Calculated properties

Q: What does DFT-HSE06 give for Cu₂In₂PdPtZr₂ (P4̄m2, #115)?
A: The density of states within about 0.2 eV of the Fermi energy is 0.282 states/eV per atom.